First-principles data

crystal & space group & theory & remark & ΔHf [eV/atom] & experiment \\
\hline
LaFeGe & I41md & PBEsol & not the ground state & -0.36 & - \\
Zn₂Mg₂SSe₃ & P3m1, trigonal & PBEsol & - & -0.94 & - \\
CuBaGe & P6̄m2, hexagonal & r2SCAN+SOC & - & -0.42 & - \\
ordered Zn₀.₅Hg₀.₅S & Pmn2₁, orthorhombic & vdW-DF3-opt2 & - & -0.47 & - \\
NiVF6 & R-3 & r2SCAN+rVV10 & not the ground state; doubtful: the run may have ended in a false, metastable or unconverged electronic or spin state & -2.81 & - \\
AuCuGa2O4 & P-6m2 & r2SCAN+D4 & - & -1.48 & - \\
Cd2B & P-3m1 & r²SCAN & - & 0.27 & - \\
AuRbH₂ & R3̄m, rhombohedral & PBEsol & - & -0.19 & - \\
AlIr₂ZrY & I4̄m2, tetragonal & r2SCAN+rVV10 & - & -0.89 & - \\
Mo₄TiTa & P3̄m1, trigonal & GAM & - & -0.08 & - \\
RuPtNiAl3 & P4mm & r2SCAN-L & - & -0.79 & - \\
CuMgP & P4/nmm, tetragonal & PBEsol & - & -0.45 & - \\
Sc₂Y₄ZnMgN₂ & I4/mmm, tetragonal & r²SCAN & - & -0.93 & - \\
PtCo3Si4 & R3 & vdW-DF & doubtful: it includes the strain energy of another functional's geometry & -0.22 & - \\
Ga₂CuCaSi & Imm2, orthorhombic & LDA & doubtful: it includes the strain energy of another functional's geometry & -0.41 & - \\
Co2Si & P-62m & LDA & doubtful: it includes the strain energy of another functional's geometry & -0.41 & Co2Si (Pnma): formation enthalpy -115 kJ/mol (298 K) \\
PtCaN & P4₂/mmc, tetragonal & HSE06 & - & -0.68 & - \\
ordered Zr₀.₅Ti₀.₅S₂ & Imma, orthorhombic & WC & - & -1.57 & - \\
Al₅PdY₃ & P6̄2m, hexagonal & rSCAN & - & -0.74 & - \\
CdSr₂Sb₂ & Cmc2₁, orthorhombic & SCAN & doubtful: it includes the strain energy of another functional's geometry & -0.96 & - \\
Sc4N3 & Pm-3m & SCAN+rVV10 & - & -1.89 & - \\
ZnHg3S3Se & R3m & GAM & - & -0.12 & - \\
IrNi4Zn5 & P4/mmm & PBEsol & - & -0.24 & - \\
In2Au2Ag & P-3m1 & PBEsol & - & -0.17 & - \\